When CaSc2S4 (Pnma, #62) is calculated with evGW0 from r2SCAN, the smallest direct gap from eigenvalue self-consistent GW0 is 3.10 eV.